Computed values

Task: estimate the DD-r²SCANH with spin-orbit coupling result for Pb₂RaCl₆ (P3̄m1).
Answer: lowest direct band-to-band transition energy minus band gap in DD-r2SCANH 0.22 eV

Q: What does DD-r²SCANH with spin-orbit coupling give for Sr₃TeO₄Br₂ (Amm2)?
A: The lowest direct band-to-band transition energy minus band gap in DD-r2SCANH is 0.48 eV.

Task: estimate the DD-r²SCANH with spin-orbit coupling result for La₂Te₂S (Cmc2₁).
Answer: lowest direct band-to-band transition energy minus band gap in DD-r2SCANH 0.07 eV

Task: estimate the DD-r²SCANH with spin-orbit coupling result for wolframite-type zinc molybdate.
Answer: lowest direct band-to-band transition energy minus band gap in DD-r2SCANH 0.02 eV

Q: What does DD-r²SCANH with spin-orbit coupling give for LiCs₂PS₄ (Cmc2₁)?
A: The lowest direct band-to-band transition energy minus band gap in DD-r2SCANH is 0.02 eV.

Q: What does DD-r²SCANH with spin-orbit coupling give for delafossite RhAgO₂ (R3̄m)?
A: The lowest direct band-to-band transition energy minus band gap in DD-r2SCANH is 0.29 eV.

Q: What does DD-r²SCANH with spin-orbit coupling give for La2O(CN2)2 (C2/c)?
A: The lowest direct band-to-band transition energy minus band gap in DD-r2SCANH is 0.23 eV.

Task: estimate the DD-r²SCANH with spin-orbit coupling result for ZnGa2AsP2H3Se (Cmc21).
Answer: lowest direct band-to-band transition energy minus band gap in DD-r2SCANH 0.00 eV

Task: estimate the DD-r²SCANH with spin-orbit coupling result for matlockite-type BaIF (P4/nmm).
Answer: lowest direct band-to-band transition energy minus band gap in DD-r2SCANH 0.00 eV

Task: estimate the DD-r²SCANH with spin-orbit coupling result for RhGaO₃ (R3c).
Answer: lowest direct band-to-band transition energy minus band gap in DD-r2SCANH 0.05 eV

Q: What does DD-r²SCANH with spin-orbit coupling give for barium orthoborate (R3̄c)?
A: The lowest direct band-to-band transition energy minus band gap in DD-r2SCANH is 0.11 eV.

Q: What does DD-r²SCANH with spin-orbit coupling give for HfLi₂I₆ (R3̄)?
A: The lowest direct band-to-band transition energy minus band gap in DD-r2SCANH is 0.09 eV.

Q: What does DD-r²SCANH with spin-orbit coupling give for RbLiTe (P4/nmm)?
A: The lowest direct band-to-band transition energy minus band gap in DD-r2SCANH is 0.04 eV.

Task: estimate the DD-r²SCANH result for Na3AlP2 (Ibam).
Answer: lowest direct band-to-band transition energy minus band gap in DD-r2SCANH 0.26 eV

Task: estimate the DD-r²SCANH with spin-orbit coupling result for SnSeS (P21/m).
Answer: lowest direct band-to-band transition energy minus band gap in DD-r2SCANH 0.23 eV

Q: What does DD-r²SCANH give for beta-cristobalite silicon dioxide (I4̄2d)?
A: The lowest direct band-to-band transition energy minus band gap in DD-r2SCANH is 0.00 eV.